Relaxed structures from a DFT study of CH3OH adsorbed on Ru(0001) precovered with 2.5 acac per nm²

They can include metastable forms and reference structures, such as a clean host or a free molecule. Learned potentials proposed many of the starting structures, and made any amorphous part.

A slab (C21H32O9Ru100), relaxed in rev-vdW-DF2 with the first 50 atoms held:
162
Lattice="13.5531 0 0 -6.7765 11.7373 0 0 0 25" pbc="T T F"
Ru 0 1.565 6
Ru 2.711 1.565 6
Ru 5.421 1.565 6
Ru 8.132 1.565 6
Ru 10.842 1.565 6
Ru -1.355 3.912 6
Ru 1.355 3.912 6
Ru 4.066 3.912 6
Ru 6.777 3.912 6
Ru 9.487 3.912 6
Ru -2.711 6.26 6
Ru 0 6.26 6
Ru 2.711 6.26 6
Ru 5.421 6.26 6
Ru 8.132 6.26 6
Ru -4.066 8.607 6
Ru -1.355 8.607 6
Ru 1.355 8.607 6
Ru 4.066 8.607 6
Ru 6.776 8.607 6
Ru -5.421 10.955 6
Ru -2.711 10.955 6
Ru 0 10.955 6
Ru 2.711 10.955 6
Ru 5.421 10.955 6
Ru 1.355 0.782 8.138
Ru 4.066 0.782 8.138
Ru 6.777 0.782 8.138
Ru 9.487 0.782 8.138
Ru 12.198 0.782 8.138
Ru 0 3.13 8.138
Ru 2.711 3.13 8.138
Ru 5.421 3.13 8.138
Ru 8.132 3.13 8.138
Ru 10.843 3.13 8.138
Ru -1.355 5.477 8.138
Ru 1.355 5.477 8.138
Ru 4.066 5.477 8.138
Ru 6.777 5.477 8.138
Ru 9.487 5.477 8.138
Ru -2.711 7.825 8.138
Ru 0 7.825 8.138
Ru 2.711 7.825 8.138
Ru 5.421 7.825 8.138
Ru 8.132 7.825 8.138
Ru -4.066 10.172 8.138
Ru -1.355 10.172 8.138
Ru 1.355 10.172 8.138
Ru 4.066 10.172 8.138
Ru 6.777 10.172 8.138
Ru -0.003 1.569 10.274
Ru 2.713 1.561 10.274
Ru 5.424 1.566 10.281
Ru 8.145 1.574 10.29
Ru 10.845 1.558 10.254
Ru -1.352 3.9 10.278
Ru 1.358 3.908 10.279
Ru 4.062 3.913 10.279
Ru 6.776 3.912 10.269
Ru 9.503 3.904 10.271
Ru -2.71 6.259 10.264
Ru -0.007 6.26 10.269
Ru 2.713 6.261 10.278
Ru 5.426 6.263 10.278
Ru 8.138 6.255 10.268
Ru -4.06 8.603 10.271
Ru -1.365 8.607 10.267
Ru 1.353 8.607 10.262
Ru 4.078 8.604 10.284
Ru 6.771 8.607 10.28
Ru -5.413 10.942 10.278
Ru -2.71 10.947 10.284
Ru 5.432 10.941 10.283
Ru 0.003 10.96 10.284
Ru 2.709 10.953 10.283
Ru 1.321 0.754 12.343
Ru 12.244 0.773 12.303
Ru 0.001 3.132 12.307
Ru 2.697 3.109 12.346
Ru 5.437 3.148 12.33
Ru 8.142 3.19 12.348
Ru -1.348 5.46 12.301
Ru 4.067 5.478 12.338
Ru 6.821 5.488 12.303
Ru 9.494 5.479 12.299
Ru -0.012 7.801 12.292
Ru 2.675 7.845 12.315
Ru 8.119 7.795 12.318
Ru -1.322 10.155 12.333
Ru 1.343 10.171 12.297
Ru 6.792 10.179 12.313
Ru 4.064 0.763 12.365
Ru 6.816 0.773 12.385
Ru 9.509 0.806 12.357
Ru 1.317 5.473 12.351
Ru 5.46 7.809 12.435
Ru -4.045 10.13 12.361
Ru 4.091 10.197 12.389
Ru 10.904 3.135 12.495
Ru -2.7 7.768 12.478
H 7.546 0.728 14.106
H 3.717 10.854 14.159
H 0.864 0.779 14.331
O 9.801 1.173 14.377
C 10.814 2.061 14.414
O 2.739 2.839 14.4
O 5.457 2.936 14.358
O 4.02 5.612 14.449
O 2.722 8.07 14.367
C -3.535 8.447 14.425
C 3.927 8.601 14.441
O -3.761 9.77 14.377
O -0.868 9.845 14.391
C 2.919 1.549 14.543
C 5.446 1.628 14.452
O 8.176 3.497 14.475
O 1.426 5.675 14.526
H 7.923 7.868 14.535
C 4.199 0.904 14.551
C 10.539 3.525 14.585
C 5.098 7.767 14.644
C -2.195 7.886 14.647
H 2.411 5.702 14.715
H 12.399 0.62 14.803
C 5.033 6.35 14.804
C 6.702 0.938 14.886
C 4.008 10.023 14.905
H -2.547 11.618 14.931
C 1.743 0.762 15.046
C -1.07 8.719 14.959
C 9.223 3.771 15.115
H -2.215 4.034 15.134
H 9.063 6.605 15.11
H -2.19 6.91 15.141
C 8.884 7.686 15.074
H 5.939 8.255 15.14
C 12.003 1.567 15.214
H -0.739 2.305 15.235
H 6.423 4.74 15.17
H -0.352 5.061 15.311
H 4.988 10.283 15.318
H -4.792 11.455 15.274
H 0.953 3.814 15.353
H -0.268 11.705 15.353
H 7.276 1.62 15.527
C 0.72 4.881 15.48
C 6.062 5.661 15.648
H 0.881 8.12 15.605
H 3.207 10.195 15.645
H 1.334 1.283 15.929
H 6.892 6.321 15.92
C -0.107 8.338 16.047
H 8.733 8.082 16.099
H 11.665 1.358 16.249
H 0.993 5.207 16.498
C 9.105 4.166 16.564
H 5.541 5.342 16.57
H -0.452 7.47 16.623
H 0.02 9.2 16.721
H 8.072 4.408 16.833
H 9.766 5.014 16.798
H 9.446 3.317 17.183

A slab (C21H32O9Ru100), relaxed in rev-vdW-DF2 with the first 50 atoms held:
162
Lattice="13.5531 0 0 -6.7765 11.7373 0 0 0 25" pbc="T T F"
Ru 0 1.565 6
Ru 2.711 1.565 6
Ru 5.421 1.565 6
Ru 8.132 1.565 6
Ru 10.842 1.565 6
Ru -1.355 3.912 6
Ru 1.355 3.912 6
Ru 4.066 3.912 6
Ru 6.777 3.912 6
Ru 9.487 3.912 6
Ru -2.711 6.26 6
Ru 0 6.26 6
Ru 2.711 6.26 6
Ru 5.421 6.26 6
Ru 8.132 6.26 6
Ru -4.066 8.607 6
Ru -1.355 8.607 6
Ru 1.355 8.607 6
Ru 4.066 8.607 6
Ru 6.776 8.607 6
Ru -5.421 10.955 6
Ru -2.711 10.955 6
Ru 0 10.955 6
Ru 2.711 10.955 6
Ru 5.421 10.955 6
Ru 1.355 0.782 8.138
Ru 4.066 0.782 8.138
Ru 6.777 0.782 8.138
Ru 9.487 0.782 8.138
Ru 12.198 0.782 8.138
Ru 0 3.13 8.138
Ru 2.711 3.13 8.138
Ru 5.421 3.13 8.138
Ru 8.132 3.13 8.138
Ru 10.843 3.13 8.138
Ru -1.355 5.477 8.138
Ru 1.355 5.477 8.138
Ru 4.066 5.477 8.138
Ru 6.777 5.477 8.138
Ru 9.487 5.477 8.138
Ru -2.711 7.825 8.138
Ru 0 7.825 8.138
Ru 2.711 7.825 8.138
Ru 5.421 7.825 8.138
Ru 8.132 7.825 8.138
Ru -4.066 10.172 8.138
Ru -1.355 10.172 8.138
Ru 1.355 10.172 8.138
Ru 4.066 10.172 8.138
Ru 6.777 10.172 8.138
Ru 0.003 1.564 10.271
Ru 2.709 1.563 10.282
Ru 5.408 1.575 10.275
Ru 8.138 1.572 10.269
Ru 10.844 1.558 10.252
Ru -1.357 3.91 10.27
Ru 1.359 3.911 10.269
Ru 4.064 3.905 10.29
Ru 6.784 3.915 10.304
Ru 9.474 3.904 10.274
Ru -2.708 6.266 10.284
Ru -0.007 6.268 10.273
Ru 2.698 6.268 10.264
Ru 5.42 6.258 10.285
Ru 8.127 6.26 10.281
Ru -4.061 8.609 10.269
Ru -1.352 8.603 10.274
Ru 1.349 8.608 10.285
Ru 4.071 8.612 10.278
Ru 6.771 8.614 10.283
Ru 2.72 10.947 10.252
Ru -5.413 10.954 10.289
Ru -2.717 10.955 10.276
Ru 0.006 10.955 10.265
Ru 5.42 10.955 10.271
Ru 1.321 0.771 12.341
Ru 6.755 0.755 12.287
Ru 12.213 0.799 12.297
Ru -0.034 3.115 12.296
Ru 10.881 3.087 12.292
Ru -1.343 5.44 12.337
Ru 1.359 5.504 12.297
Ru 4.022 5.494 12.338
Ru -2.679 7.836 12.345
Ru 2.699 7.836 12.307
Ru 5.405 7.833 12.336
Ru 8.162 7.842 12.327
Ru -4.056 10.173 12.31
Ru -1.338 10.206 12.319
Ru 1.365 10.176 12.303
Ru 4.062 0.758 12.406
Ru 9.467 0.78 12.43
Ru 5.422 3.113 12.357
Ru 8.154 3.075 12.382
Ru 2.675 3.173 12.404
Ru 9.505 5.446 12.368
Ru 6.767 5.473 12.387
Ru 4.05 10.196 12.37
Ru 6.808 10.193 12.377
Ru 0.032 7.84 12.489
H 10.203 5.368 14.104
H 3.489 5.791 14.319
C 8.88 0.209 14.426
C 9.375 1.631 14.418
C 2.636 2.046 14.426
O 8.436 2.602 14.398
O 5.513 2.848 14.448
C 8.127 6.288 14.449
O 8.237 7.594 14.355
O 5.483 7.707 14.432
O -2.302 7.823 14.358
C -1.035 8.251 14.43
H 0.943 0.595 14.539
O 2.78 3.353 14.469
O -1.02 5.228 14.452
O 3.856 10.309 14.49
H -1.501 10.388 14.533
C 3.824 1.162 14.588
C 6.83 5.665 14.582
C 5.596 6.399 14.571
O 6.75 9.984 14.635
H 7.823 0.187 14.732
C 0.09 7.332 14.66
H 6.339 9.071 14.687
H 0.554 2.305 14.919
H 11.076 2.911 14.889
C 9.34 5.524 14.872
C 1.329 1.531 15.002
C 5.052 1.799 14.999
H 6.792 4.647 14.976
C -0.138 5.955 15.012
H -4.742 10.116 15.004
H 3.595 0.24 15.135
C 4.353 5.722 15.056
C -0.922 9.61 15.089
C 2.907 10.902 15.069
H 11.357 1.178 15.213
C 10.6 1.978 15.243
H 0.947 7.788 15.164
H 0.117 9.944 15.188
H 9.098 4.529 15.259
H 4.493 4.674 15.325
H 9.917 6.153 15.57
C -5.696 10.016 15.555
H 1.432 4.672 15.671
H 3.961 6.309 15.906
H 1.493 1.291 16.071
C 0.656 5.321 16.119
H 7.894 9.082 16.127
H -1.397 9.544 16.088
C 5.778 1.322 16.229
H 6.833 1.626 16.187
H -5.831 10.868 16.235
H 10.289 2.148 16.294
H 5.68 0.237 16.367
C 2.655 10.554 16.511
H -0.007 4.672 16.711
H 3.01 9.538 16.731
H 1.138 6.062 16.769
H 1.593 10.658 16.774
H 5.312 1.804 17.107
H 3.216 11.261 17.147

A slab (C21H32O9Ru100), relaxed in rev-vdW-DF2 with the first 50 atoms held:
162
Lattice="13.5531 0 0 -6.7765 11.7373 0 0 0 25" pbc="T T F"
Ru 0 1.565 6
Ru 2.711 1.565 6
Ru 5.421 1.565 6
Ru 8.132 1.565 6
Ru 10.842 1.565 6
Ru -1.355 3.912 6
Ru 1.355 3.912 6
Ru 4.066 3.912 6
Ru 6.777 3.912 6
Ru 9.487 3.912 6
Ru -2.711 6.26 6
Ru 0 6.26 6
Ru 2.711 6.26 6
Ru 5.421 6.26 6
Ru 8.132 6.26 6
Ru -4.066 8.607 6
Ru -1.355 8.607 6
Ru 1.355 8.607 6
Ru 4.066 8.607 6
Ru 6.776 8.607 6
Ru -5.421 10.955 6
Ru -2.711 10.955 6
Ru 0 10.955 6
Ru 2.711 10.955 6
Ru 5.421 10.955 6
Ru 1.355 0.782 8.138
Ru 4.066 0.782 8.138
Ru 6.777 0.782 8.138
Ru 9.487 0.782 8.138
Ru 12.198 0.782 8.138
Ru 0 3.13 8.138
Ru 2.711 3.13 8.138
Ru 5.421 3.13 8.138
Ru 8.132 3.13 8.138
Ru 10.843 3.13 8.138
Ru -1.355 5.477 8.138
Ru 1.355 5.477 8.138
Ru 4.066 5.477 8.138
Ru 6.777 5.477 8.138
Ru 9.487 5.477 8.138
Ru -2.711 7.825 8.138
Ru 0 7.825 8.138
Ru 2.711 7.825 8.138
Ru 5.421 7.825 8.138
Ru 8.132 7.825 8.138
Ru -4.066 10.172 8.138
Ru -1.355 10.172 8.138
Ru 1.355 10.172 8.138
Ru 4.066 10.172 8.138
Ru 6.777 10.172 8.138
Ru -0.011 10.957 10.247
Ru -0.012 1.561 10.261
Ru 2.718 1.553 10.278
Ru 5.41 1.563 10.279
Ru 8.139 1.562 10.265
Ru 10.84 1.561 10.274
Ru -1.356 3.901 10.268
Ru 1.358 3.9 10.27
Ru 4.064 3.909 10.267
Ru 6.783 3.906 10.28
Ru 9.495 3.899 10.282
Ru -2.709 6.266 10.277
Ru 0.002 6.259 10.284
Ru 2.714 6.266 10.274
Ru 5.429 6.256 10.264
Ru 8.129 6.257 10.263
Ru -4.049 8.607 10.266
Ru -1.342 8.617 10.28
Ru 1.354 8.605 10.261
Ru 4.075 8.603 10.287
Ru 6.776 8.604 10.26
Ru -5.419 10.946 10.276
Ru 2.708 10.94 10.278
Ru -2.717 10.95 10.333
Ru 5.407 10.953 10.257
Ru 1.317 0.787 12.345
Ru 6.784 0.754 12.293
Ru 12.226 0.757 12.301
Ru -0.018 3.121 12.295
Ru 2.721 3.132 12.319
Ru 5.429 3.143 12.334
Ru 8.15 3.106 12.329
Ru -1.345 5.43 12.292
Ru 4.057 5.492 12.304
Ru 6.775 5.491 12.338
Ru 9.521 5.5 12.34
Ru 2.673 7.806 12.331
Ru 8.149 7.823 12.334
Ru 4.083 10.168 12.311
Ru 6.805 10.195 12.34
Ru 9.481 0.745 12.354
Ru 4.093 0.783 12.45
Ru 10.891 3.109 12.436
Ru 1.347 5.418 12.353
Ru 0.006 7.745 12.436
Ru -2.648 7.81 12.352
Ru 5.423 7.823 12.4
Ru -4.13 10.151 12.366
Ru -1.358 10.191 12.434
Ru 1.366 10.189 12.398
O 1.426 7.932 14.05
O -1.356 7.932 14.076
O 7.825 9.789 14.129
H 9.143 5.832 14.229
H 0.848 1.004 14.297
O 6.643 5.728 14.349
C 2.964 1.687 14.442
O 2.8 3.009 14.396
O 5.589 3.078 14.419
O 8.422 3.147 14.353
C 9.641 3.652 14.427
C 7.627 8.409 14.367
C -1.26 9.297 14.405
C 1.377 9.289 14.362
O 9.762 0.698 14.453
C 5.759 6.711 14.519
C 6.172 8.075 14.472
C 0.067 9.914 14.453
C 4.282 1.108 14.65
O 1.457 5.208 14.578
H 4.022 5.406 14.58
C 10.812 2.833 14.664
H 1.814 4.281 14.693
C 1.781 0.908 14.945
C 10.731 1.421 14.876
C 9.71 5.083 14.879
C 5.385 1.972 14.996
H 5.535 8.812 14.981
H 0.083 10.861 14.997
H -1.891 3.33 15.133
H -0.555 4.887 15.058
H -2.828 5.452 15.07
C 4.462 6.265 15.139
H 3.417 9.448 15.058
H -4.8 11.582 15.12
H 4.255 0.152 15.161
H 3.711 7.059 15.217
H 5.438 11.631 15.196
H -3.213 9.799 15.265
C 0.337 5.412 15.447
H -4.057 7.829 15.358
C 2.395 9.65 15.418
H 0.13 6.487 15.476
C 8.428 7.947 15.572
C -2.175 9.619 15.573
C 11.754 0.734 15.745
H 7.311 1.37 15.683
H 2.334 10.711 15.682
H 9.092 5.164 15.791
H 1.436 1.389 15.881
H 8.032 6.992 15.937
H 12.536 1.42 16.093
C 6.324 1.615 16.115
H 4.68 5.845 16.14
H -1.807 10.476 16.15
H -2.167 8.75 16.253
H 2.212 9.03 16.316
H 8.313 8.698 16.376
H 0.585 5.041 16.456
H 11.235 0.305 16.619
H 5.959 0.788 16.736
H 6.485 2.513 16.731
